First-principles data

Calculations on a Mg2NF(001) (I4_1/amd)/MgO(100) (Fm-3m) stack with r2SCAN+rVV10 yield a work of separation of 1.99 J/m², a shortest distance across of 2.05 Å and an interface dipole of 0.179 eV.
Calculations on an Ag(111) (Fm-3m)/ZnCN2(110) (I-42d) stack with r2SCAN+rVV10 (remark: this method failed a lab check: work of separation) yield a work of separation of 0.727 J/m².
With r2SCAN+rVV10, we obtain for an YPd3(100) (Pm-3m)/ZrSiO4(110) (I4_1/amd) stack (remark: this method failed a lab check: work of separation) a work of separation of 1.24 J/m².
Calculations on a Ni3Si(111) (Pm-3m)/Au(111) (Fm-3m) stack with r2SCAN+rVV10 yield a work of separation of 2.96 J/m², a shortest distance across of 2.43 Å and a contact potential of -0.246 eV.
With r2SCAN+rVV10, we obtain for P42/mmc PtS(110) on Fm-3m MnO(100) a work of separation of 1.09 J/m², a shortest distance across of 2.12 Å and an interface dipole of 2.01 eV.
Calculations on Pmmn TaNi3(010) on Pmmn Cu3Sn(001) with r2SCAN+rVV10 yield a work of separation of 3.57 J/m², a shortest distance across of 2.30 Å and a contact potential of 0.237 eV.
With r2SCAN+rVV10, we obtain for a NaYS2(0001) (R-3m)/CeO2(111) (Fm-3m) stack a work of separation of 0.539 J/m², a shortest distance across of 2.61 Å and an interface dipole of -1.69 eV.
Calculations on a SrY2O4(100) (Pnma)/RbDyS2(0001) (R-3m) stack with r2SCAN+rVV10 yield a work of separation of 0.792 J/m², a shortest distance across of 2.82 Å and an interface dipole of 2.01 eV.
With r2SCAN+rVV10, we obtain for a MoO3(100) (Pnma)/Cu3VSe4(110) (P-43m) stack a work of separation of 0.536 J/m², a shortest distance across of 1.84 Å and an interface dipole of 1.84 eV.
With r2SCAN+rVV10, we obtain for I41/amd Sn(101) on Pm-3n V3Sn(111) a work of separation of 2.84 J/m², a shortest distance across of 2.75 Å and a contact potential of 0.120 eV.
Calculations on P63/mmc Zr(10-10) on Fm-3m Cu(100), fit 4 with r2SCAN+rVV10 yield a work of separation of 3.43 J/m², a shortest distance across of 2.59 Å and a contact potential of -0.896 eV.
Calculations on a BaNiF6(11-20) (R-3m)/MoTe2(0001) (P6_3/mmc) stack with r2SCAN+rVV10 yield a work of separation of 0.422 J/m², a shortest distance across of 2.78 Å and an interface dipole of 2.10 eV.
Calculations on a SrWO4(112) (I4_1/a)/La2SiO5(100) (P2_1/c) stack with r2SCAN+rVV10 yield a work of separation of 1.28 J/m², a shortest distance across of 2.47 Å and an interface dipole of 1.81 eV.
Calculations on a Ni5Ge3(100) (C2)/InSe(0001) (P6_3/mmc) stack with r2SCAN+rVV10 (remark: this method failed a lab check: work of separation) yield a work of separation of 0.899 J/m².
Calculations on I4/mcm Hf2Si(101) on P42/mnm CrO2(110) with r2SCAN+rVV10 yield a work of separation of 5.02 J/m², a shortest distance across of 1.70 Å and a contact potential of -2.51 eV.
Calculations on a CaO(100) (Fm-3m)/CdCN2(01-12) (R-3m) stack with r2SCAN+rVV10 yield a work of separation of 0.975 J/m², a shortest distance across of 2.35 Å and an interface dipole of -1.15 eV.
With r2SCAN+rVV10, we obtain for P-3m1 Sb2Te(0001) on P4/nmm SmSF(001) (remark: this method failed a lab check: work of separation) a work of separation of 0.403 J/m².
Calculations on a CaPdF6(11-20) (R-3)/SnO2(101) (P4_2/mnm) stack with r2SCAN+rVV10 yield a work of separation of 1.45 J/m², a shortest distance across of 1.96 Å and an interface dipole of -0.434 eV.
Calculations on a Ru5Si3(010) (Pbam)/HfN(100) (Fm-3m) stack with r2SCAN+rVV10 yield a work of separation of 3.35 J/m², a shortest distance across of 2.07 Å and a contact potential of 2.55 eV.
With r2SCAN+rVV10, we obtain for F-43m GaP(110) on P4/nmm BaHBr(001) a work of separation of 0.198 J/m², a shortest distance across of 2.97 Å and an interface dipole of -0.0650 eV.
Calculations on a Ru(0001) (P6_3/mmc)/PmPo(100) (Fm-3m) stack with r2SCAN+rVV10 yield a work of separation of 2.23 J/m², a shortest distance across of 2.65 Å and a contact potential of 1.79 eV.
Calculations on a TaRu(101) (P4/mmm)/Hf5Si3(10-10) (P6_3/mcm) stack with r2SCAN+rVV10 yield a work of separation of 4.87 J/m², a shortest distance across of 2.73 Å and a contact potential of 0.765 eV.
Calculations on a HfN(100) (Fm-3m)/BaPd(010) (Cmcm) stack with r2SCAN+rVV10 yield a work of separation of 0.777 J/m², a shortest distance across of 2.95 Å and a contact potential of 0.000566 eV.
Calculations on Pm-3m VRh3(111) on P312 SrGeTeO6(11-20) with r2SCAN+rVV10 (remark: this method failed a lab check: work of separation) yield a work of separation of 2.72 J/m².
With r2SCAN+rVV10, we obtain for F-43m AlAs(110) on I-42d CuGaS2(101) a work of separation of 0.956 J/m², a shortest distance across of 2.28 Å and an interface dipole of -0.0528 eV.
Calculations on a Co(0001) coating on polar orthorhombic hafnia-structured HfO2(210) with r2SCAN+rVV10 (remark: this method failed a lab check: a work of adhesion's change between two substrates) yield a work of separation of 1.42 J/m², a work of adhesion (at most twice the metal's surface energy) of 1.42 J/m² and a contact angle of 116 degrees.
With r2SCAN+rVV10, we obtain for an YSi2(001) (I4_1/amd)/Cu(100) (Fm-3m) stack a work of separation of 2.70 J/m², a shortest distance across of 2.22 Å and a contact potential of -0.0492 eV.
Calculations on a ZrO2(100) (P4_2/nmc)/InGaAs2(100) (P-4m2) [zincblende (110)] stack with r2SCAN+rVV10 yield a work of separation of 0.754 J/m², a shortest distance across of 1.82 Å and an interface dipole of -1.41 eV.
Calculations on a Pr(0001) (P6_3/mmc)/W(100) (Im-3m) stack with r2SCAN+rVV10 yield a work of separation of 3.45 J/m², a shortest distance across of 2.91 Å and a contact potential of -1.07 eV.
With r2SCAN+rVV10, we obtain for R3m GeTe(11-20) on R-3m CdCl2(0001) a work of separation of 0.201 J/m², a shortest distance across of 3.54 Å and an interface dipole of 0.0956 eV.
Calculations on a MnPt(110) (P4/mmm)/VNi3(101) (I4/mmm) stack with r2SCAN+rVV10 yield a work of separation of 4.48 J/m², a shortest distance across of 2.27 Å and a contact potential of -0.123 eV.
Calculations on a Sr2ZnN2(110) (I4/mmm)/KI(110) (Fm-3m) stack with r2SCAN+rVV10 yield a work of separation of 0.363 J/m², a shortest distance across of 2.91 Å and an interface dipole of 0.162 eV.